formula, symmetry, theory, result
τ-Ti3Ni20B6, -, r²SCAN, absorption of a small sphere in water (400 to 700 nm) 12 μm²/μm³; absorption of a small sphere in water (700 to 1350 nm) 3.8 μm²/μm³
B4 Ni1 Y1, Cmmm, r²SCAN, colour CIELAB (L*) 69; colour CIELAB (a*) 0.00; colour CIELAB (b*) -2; colour CIELAB (C*) 2